Computed values

* γ-CuBr in F-43m, (110) surface, 7.9 Å film: PW91 (remark: doubtful: the cells may differ in a second way, such as a distortion that only some of them made, so their differences needn't come from the stated change) electron affinity 3.8 eV
* ordered In0.8Al0.2P0.6As0.4 in R3m, (11-20) face, 8.3 Å thick: HSE03 electron affinity 3.8 eV
* PdSeS in Pca2_1, (100) face, 5.8 Å thick: DFT-PBE electron affinity 4.7 eV
* SnZnSe2 in R3m, nanosheet, 2 layers thick: revPBE+D3(BJ) (remark: doubtful) electron affinity 3.9 eV
* rock-salt lead selenide, (001) face, 18.6 Å thick: DFT (LDA) electron affinity 4.1 eV [experimental value: PbSe (Fm-3m): electron affinity 4.2 eV]
* AlB2N3 in I-4m2, (100) face, 8.1 Å thick: DFT-PBEsol electron affinity 3.9 eV
* SnPb3O4 in I4mm, nanosheet, 2 layers thick: r2SCAN+rVV10 (remark: doubtful) electron affinity 1.9 eV
* α-Hg2MoO4 in C2/c, sheet, 2 layers: HSE06@PBE electron affinity 4.3 eV
* MoTeSe, nanosheet: DFT (LDA) electron affinity 4.2 eV
* tin monoxide in Pmn2_1, nanosheet, 1-layer slab: PBE+D3(BJ) electron affinity 2.8 eV [experimental value: SnO (P4/nmm): electron affinity 3.8 eV (printed film about 4 nm thick, UPS)]
* α-gallium oxide, (0001) face, 9.0 Å thick: DFT-PBEsol electron affinity 4.1 eV [experimental value: Ga2O3 (C2/m): electron affinity 4 eV]
* ordered Mg0.5Cd0.5I2, neutral Mg(Cd) in a sheet, 36 atoms per supercell: DFT-r2SCAN electron affinity 3.7 eV